Task: estimate the HSEsol result for Cu1 In1 Pd4 (P3m1) (on the lattice of Ag4CuIn).
Answer: theoretical VBM–CBM gap 0.00 eV

Q: What does HSEsol give for As1 La1 Ti1 (P4/nmm)?
A: The theoretical VBM–CBM gap is 0.00 eV.

Task: estimate the ωB97X result for K1 Na2 Rb1 Se2 (P4mm).
Answer: theoretical VBM–CBM gap 7.17 eV

Task: estimate the MS1 result for Ba1 N2 Sr1 Zn1 (I4mm).
Answer: theoretical VBM–CBM gap 0.99 eV

Task: estimate the HSE result for C3 Lu2 N6 (C2/m).
Answer: theoretical VBM–CBM gap 3.58 eV

Task: estimate the HSE result for Ca1 Ni4 O8 (R-3m) (+0.5% biaxial strain in the (0001) plane).
Answer: theoretical VBM–CBM gap 1.49 eV

Task: estimate the r²SCAN result for Ga1 N2 Y1 (P2/m) (on the lattice of ScGaN2).
Answer: theoretical VBM–CBM gap 1.45 eV

Q: What does HSE12s give for BaSrF2 (R-3m) (-1.5% biaxial strain in the (0001) plane)?
A: The theoretical VBM–CBM gap is 0.00 eV.

Q: What does DFT-LDA give for C1 N3 Nb1 Ti3 (Pmm2) (on the lattice of Ti3VCN3)?
A: The theoretical VBM–CBM gap is 0.00 eV.

Q: What does GGA-PBEsol give for C1 Hf3 N3 Nb1 (Amm2)?
A: The theoretical VBM–CBM gap is 0.00 eV.

Q: What does GGA-PBEsol give for In2 N4 Sc1 Y1 (Pmm2) (-3% uniaxial strain along [001])?
A: The theoretical VBM–CBM gap is 1.55 eV.

Q: What does HSE give for TeO2 (Fdd2) (+4.5% shear strain between [100] and [010])?
A: The theoretical VBM–CBM gap is 4.39 eV.
When unstrained TeO2 (amorphous) is measured, the optical gap is 3.44 eV.

Q: What does HISS give for Na3LiBe2S4 (Cm)?
A: The theoretical VBM–CBM gap is 5.45 eV.

Task: estimate the HSE12s result for β-ZrSi (Cmcm).
Answer: theoretical VBM–CBM gap 0.00 eV
When ZrSi (B27, Pnma) is measured, the band gap is 0 eV (metallic, no gap).

Q: What does HSE give for Cd5 S3 Se3 Zn1 (R3)?
A: The theoretical VBM–CBM gap is 1.72 eV.

Q: What does HSE give for MgCdZn2O4 (Pmm2)?
A: The theoretical VBM–CBM gap is 2.23 eV.

Q: What does LDA (VWN) give for Cu3 In2 Ni1 (P-3m1) (+2.4% biaxial strain in the (10-10) plane, other dimensions held)?
A: The theoretical VBM–CBM gap is 0.00 eV.

Task: estimate the HISS result for ScIr2In (Fm-3m) (on the lattice of ScNi2In).
Answer: theoretical VBM–CBM gap 0.00 eV

Task: estimate the HSE result for Au3 Ni1 (C2/m).
Answer: theoretical VBM–CBM gap 0.00 eV

Q: What does HLE16 give for O3 Sn2 (R-3)?
A: The theoretical VBM–CBM gap is 3.20 eV.

Q: What does TASK give for Ba4CaSe5 (R-3m)?
A: The theoretical VBM–CBM gap is 3.38 eV.

Task: estimate the HISS result for Cl4 Cs2 F2 Ge1 (I4/mmm) (at 1 GPa).
Answer: theoretical VBM–CBM gap 5.08 eV

Task: estimate the HSE result for ordered Sn0.125Si0.875 (P-4m2) (-0.5% biaxial strain in the (001) plane).
Answer: theoretical VBM–CBM gap 0.88 eV

Task: estimate the B1WC result for Br6 Ca2 In1 K1 (R3).
Answer: theoretical VBM–CBM gap 4.37 eV

Task: estimate the SCAN result for Ag1 Mg1 Y2 (Fm-3m).
Answer: theoretical VBM–CBM gap 0.00 eV

Task: estimate the DD-r2SCANH result for H1 I2 K1 (I4/mcm).
Answer: theoretical VBM–CBM gap 5.95 eV

Task: estimate the GGA-PBEsol result for ordered Mg0.5Cd0.5O (I-42d).
Answer: theoretical VBM–CBM gap 1.15 eV

Task: estimate the HSE result for Ag1 Cl6 Ir1 K2 (P-3m1) (+1% uniaxial strain along [1-100]).
Answer: theoretical VBM–CBM gap 3.48 eV

Q: What does B3LYP give for ZrCl3Br (Pmn21)?
A: The theoretical VBM–CBM gap is 5.43 eV.

Task: estimate the HSE result for H6 Rb3 Rh1 (Fm-3m) (-2.4% uniaxial strain along [110], other dimensions held).
Answer: theoretical VBM–CBM gap 4.64 eV

Task: estimate the DSH result for Ge1 Li2 S4 Sn1 (Cm).
Answer: theoretical VBM–CBM gap 3.08 eV

Q: What does GGA-PBEsol give for Ba2AgCuTe2F2 (P-4m2) (at 2 GPa)?
A: The theoretical VBM–CBM gap is 1.24 eV.